DFT results

Formula  Symmetry  Case  Method  Remark  Direction-averaged hole mass m$_h$ (harmonic mean) [mₑ]
BiInO3  C2/m  -  optB86b-vdW  -  0.951
SrAl$_2$ZrO$_6$  #121  -  AM05  -  0.987
ZnCdMg4O6  Cm  -  DFT-PBE  doubtful  1.253
HfSiO4  P-421m  at 2.5 GPa  GLLB-SC  -  2.245